DFT results

[rev-vdW-DF2] β-Si3N4(0001) (NH2: 6.0 nm⁻², NH: 6.0 nm⁻²), band of the rock of NH2 bonded to Si (the higher in wavenumber of 2 such; 2 modes per cell) at the reacting site after the step N-H* + MoCl5 → N-MoCl4* + HCl, supercell cross-section 1.5 nm² (remark: not checked against measurements; other bonds also changed, which the equation doesn't show; the product may have lower forms): infrared band strength per cell for out-of-plane polarisation = 28 km/mol